Simulation summary

[r2SCAN + T-matrix and Boltzmann transport] α-alumina (space group R-3c), Co_{Al} defect, neutral, 1e20 defects/cm³, 300 K, relaxation-time approximation (remark: this method missed its lab check): phonon frequency at 50% thermal conductivity accumulation = 4.7 THz, phonon mean free path ℓ at which the normalised accumulated κ is 50% = 52 nm
[HSE06 (partly with r2SCAN force constants) + Boltzmann transport (3- and 4-phonon and isotope scattering)] zinc-blende boron arsenide, 300 K, relaxation-time approximation: phonon frequency at 10% thermal conductivity accumulation = 3.1 THz, phonon frequency at 50% thermal conductivity accumulation = 5.7 THz, phonon frequency at 90% thermal conductivity accumulation = 7.4 THz